Simulation summary

| Formula | Space group | Case | Theory | Nearest-neighbour distance dNN of Ti (neighbour: Se), charge +2 [Å] | Ti dopant offset from the lattice site at q = +2 [Å] | Nearest-neighbour distance dNN of Ti (neighbour: Se), charge 0 [Å] | Ti dopant offset from the lattice site at q = 0 [Å] |
|---|---|---|---|---|---|---|---|
| MgZnSe₂ | P4̄m2 | Ti on the Zn site (Ti_Zn), chemically ordered alloy | HSE06 hybrid DFT | 2.38 | 0.01 | 2.57 | 0.00 |